When an O atom (bonded to 2 Ga and 2 Zn at 1.88 to 2.03 Å) in amorphous In-Ga-Zn oxide (In:Ga:Zn = 1:2:1) (defect-free, quenched sample 1) is calculated with LAK on r2SCAN geometries (remark: such values missed their lab check; a learned potential made the glass; the sign means little, as η is near 1), the C_Q (e²qQ/h) of ¹⁷O is 1.86 MHz. We ran HSE06 ΔSCF on r2SCAN+rVV10 geometries on a Cl atom (bonded to Hf) of intact adsorbed HfCl4 on clean m-ZrO2(-111) (adsorbate coverage of 0.75 per nm²) (remark: its lab check passed, but had no case like this; partly dissociated, with a bond stretched by over 18%) and found that its Cl 2p3/2 core ionization energy (relative to the vacuum level of the surface with no adsorbate, calibrated using one experimental peak) is 203.65 eV. We ran LAK on r2SCAN geometries on an In atom (bonded to 6 O at 2.13 to 2.40 Å) in amorphous InGaZnO4 (defect-free, quenched sample 8) (remark: such values missed their lab check, which had only other elements; a learned potential made the glass) and found that its QCC C_Q for In-115 is 203 MHz. When interstitial Al in α-Si3N4 in P31c is calculated with DD-RSH-CAM, the nearest-neighbor Al-N distance (charge state +3) is 1.93 angstrom, the nearest-neighbor Al-N distance (charge state +2) is 1.96 angstrom, the nearest-neighbor Al-N distance (charge state -2) is 1.84 angstrom and the nearest-neighbor Al-N distance (charge state -3) is 1.82 angstrom. When Nb(CH3NCH2) adsorbed on Si-terminated NbSi2(10-12) is calculated with rev-vdW-DF2 (remark: this method missed its lab check), the formation energy ΔE_f with respect to solid niobium and gaseous CH4, NH3 and H2 is 1.28 eV. When surface-bound CH3CH2CH3 on silicon-terminated TaSi2(10-12) is calculated with rev-vdW-DF2 (remark: this method missed its lab check), the energy of adsorption (negative = exothermic) is -0.32 eV and the energy of formation from CH4(g) and H2(g) is 1.01 eV. When [VO(H3SiO4)(OH)(H2O)3]⁺(aq) ⇌ [VO(H3SiO4)(OH)2](aq) + 2 H2O + H⁺(aq) (ligand, in any protonation state: silicate) is calculated with r2SCAN-D4/SMD//B3LYP-D4 with no outer waters and a literature proton hydration energy (remark: the same calculation in ωB97M-V/SMD missed its lab check; the method's mean absolute error on like measurements is 4.0 log units), the −log₁₀ K_a (T = 25 °C) is -8.1. When the reaction O-[C3H9Si]* + ZrCl4 → O-ZrCl3* + [C3H9Si]Cl at a full inhibitor layer of (dimethylamino)trimethylsilane (bound by SiMe3(NMe2) + H* → SiC3H9* + C2H7N; 2.8 per nm²), less one molecule per cell, on amorphous SiO2 surface with an OH density of 4.1 nm⁻² (1.45 nm² supercell, gas pressure 10 Pa) is calculated with transition-state theory on HSE06-D3(BJ)//r2SCAN+rVV10 (remark: not checked against measurements; one patch of a glass that a learned potential made; the slab has a lower form; with estimated vibrations), the log10 of the rate constant from the adsorbed state in s⁻¹ at 250 °C is -4.2. We ran DD-RSH-CAM on a zinc-for-molybdenum substitution in 2H-MoSe2 and found that its nearest-neighbor Zn-Se distance (charge state +1) is 2.56 angstrom, its Zn off-site displacement, q = +1 is 0.29 angstrom, its nearest-neighbor Zn-Se distance (charge state 0) is 2.58 angstrom, its Zn off-site displacement, q = 0 is 0.20 angstrom, its nearest-neighbor Zn-Se distance (charge state -1) is 2.57 angstrom and its Zn off-site displacement, q = -1 is 0.09 angstrom. We ran B2GP-PLYP-D3(BJ)//ωB97X-D3(BJ) on the gas-phase ion-pair formation e⁻ + Hguan → (CH3)2NC(NH)NCH(CH3)2⁻ + iPr⁺ + e⁻ (parent molecule: N,N'-diisopropyl-N'',N''-dimethylguanidine) (remark: not checked against measurements) and found that its 0 K thermochemical threshold energy is 8.54 eV. We ran RPBE-D3//r2SCAN+rVV10 on AlMe3 adsorbed on bare β-Ga2O3(010) (0.73 intact molecules per nm²) (remark: not checked against measurements; partly dissociated, with a bond stretched by over 18%; the surface is metastable, as it has a lower form; at best metastable, as a reacted form is lower in r2SCAN+rVV10) and found that its adsorption energy with respect to half a free trimethylaluminum dimer is -1.68 eV. When the reaction Hf(NEtMe)4 → C12H31HfN4* + H* (by C-H scission; Hf(NEtMe)4 = tetrakis(ethylmethylamido)hafnium) at a full inhibitor layer of butylphosphonic acid (bound by BuPO3H2 → PC4H10O3* + ½ H2; 5.4 per nm²) on clean Cu(111) surface (1.48 nm² supercell, gas pressure 10 Pa) is calculated with transition-state theory on rev-vdW-DF2//r2SCAN+rVV10 (remark: not checked against measurements; a surface atom is drawn up, over an unknown barrier; from a constrained structure, not a true saddle; the final products' energy is unknown; with estimated vibrations), the log10 of net reaction events per site per second at 150 °C, disregarding competing reactions is -42.5, the log10 of net reaction events per site per second at 250 °C, disregarding competing reactions is -35.2 and the log10 of net reaction events per site per second at 350 °C, disregarding competing reactions is -30.2. When the etch step CH3Cl(g) → CH3 (on 1 O and 1 Sr) + Cl (on 2 Sr) (CH3Cl breaking its C-Cl bond) on pristine tetragonal SrTiO3(001) with SrO termination (simulation cell with a 1.21 nm² cross-section parallel to the surface) is calculated with HSE06-D3(BJ)//r2SCAN+rVV10 (remark: not checked against measurements), the adsorption energy of the unreacted molecule (negative = exothermic) is -0.56 eV and the energy of reaction, separated reactants to product is -2.06 eV. We ran RPBE + harmonic transition-state theory on rescaled rev-vdW-DF2 geometries and vibrations on near-surface diffusion of atomic N into the Rh(111) slab (6 N adatoms per cell (10.6 per nm²), the least tightly bound one going from its lowest-energy adsorbed state to its lowest-energy absorbed state up to 2.15 Å deep, the rest staying on the surface) (remark: not checked against measurements; metastable, as a structure with two adatoms bonded lies lower; the saddle leads to a state with a displaced host atom) and found that its log₁₀[k(200 °C)/s⁻¹] is 1.5, its log₁₀[k(300 °C)/s⁻¹] is 3.5 and its log₁₀[k(400 °C)/s⁻¹] is 4.9. When an iron interstitial in AlN is calculated with r²SCAN (remark: a lower state may be missing), the on-site magnetic moment of Fe in the +1 charge state, integrated over the PAW sphere is 2.62 μB, the on-site magnetic moment of Fe in the 0 charge state, integrated over the PAW sphere is 1.85 μB and the on-site magnetic moment of Fe in the -1 charge state, integrated over the PAW sphere is 1.02 μB. We ran B2GP-PLYP-D3(BJ)//ωB97X-D3(BJ) on gaseous HfF4(thf) (name: tetrafluoro(tetrahydrofuran)hafnium) (remark: not checked against measurements; the ion is at best metastable; a dipole-bound anion wouldn't show in this basis) and found that its adiabatic electron affinity (AEA) is -0.42 eV.